DFT results

1. CoNiPdPt [I-4m2]: r2SCAN ε″ (interband, 3 eV) 11, ε″ (interband, 5 eV) 5.3
2. NdCuAl [P-62m]: r2SCAN electronic density of states at the Fermi level N(E_F) 0.63 per eV per atom
3. Sc3GeN [Pm-3m]: r2SCAN CIELAB lightness 63, CIELAB a* 6, CIE 1976 b* coordinate -6, chroma C* 8
4. FeRh2 [I41/amd]: r2SCAN enthalpy of formation -0.10 eV/atom
5. BaSr2Pt7B2 [R-3m]: r2SCAN R at λ = 450 nm 48 %, R at λ = 550 nm 51 %, R at λ = 633 nm 58 %, R at λ = 650 nm 60 %
6. Ca3PdSb2 [Pnma]: r2SCAN+rVV10 b-axis hole mass m_h,b 0.17 m0, m*_h,a 2.1 m0, hole effective mass along the c axis 20 m0
7. MgTa4Rh5 [P4/mmm]: r2SCAN Ta–Rh nearest-neighbor distance 2.69 Å, Mg–Rh nearest-neighbor distance 2.73 Å
8. Pd3AuBi2Sb6 [R-3]: r2SCAN elastic stiffness constant C11 131 GPa, elastic stiffness constant C12 63.9 GPa, elastic stiffness constant C13 70.4 GPa, elastic stiffness constant C33 120 GPa, elastic stiffness constant C44 42.5 GPa, elastic stiffness constant C14 10.6 GPa